Simulation summary

DD-PBE0 gives a single H2 molecule in an interstitial position in amorphous Ga2O3 (Fermi level at the conduction band minimum, against H2 gas) (remark: a learned potential made the glass; not checked against measurements) a standard deviation over sites beside voids of the formation energy (charge 0, where H2 stays whole) of 0.15 eV.